According to MACE-MPA-0 (machine-learned potential), triclinic Zr3Ti3N (space group P1, No. 1) (external pressure of 4.5 GPa) has a mean atomic volume of 17.4 Å³ per atom.
According to GGA-PBEsol, tetragonal Ba2CoOsO6 (space group P4/mmm, No. 123) (P4/mmm configuration, 33% heteroatomic pairs) has a calculated VBM–CBM gap of 0.00 eV.
According to MACE-MPA-0+D3(BJ) (machine-learned potential), monoclinic ordered GaSe0.5S0.5 (space group P21/m, No. 11) has an energy difference ΔE with respect to the P2/m ordered configuration of -3.913 meV/atom.
At the GGA-PBEsol level, orthorhombic SrAuGe2 (space group Cmcm, No. 63) shows a density of states within about 0.2 eV of the Fermi energy of 0.385 states/eV per atom.
According to HSE06 hybrid DFT, rhombohedral CaCrF6 (space group R-3, No. 148) (remark: doubtful: it relaxed to a cell whose proportions differ from the given one's by over 8%) has a calculated VBM–CBM gap of 3.21 eV.
According to LAK, cubic NbRuCoAl (space group F-43m, No. 216) has a mean atomic volume of 14.5 Å³ per atom.
According to GW (G₀W₀@PBE), rhombohedral MoH3F3 (space group R3m, No. 160) has a calculated min. direct gap of 5.073 eV.
According to PET-MAD-S 1.6 (machine-learned potential), tetragonal WMo4C3 (space group I4/mcm, No. 140) has a formation enthalpy of 0.41 eV per atom.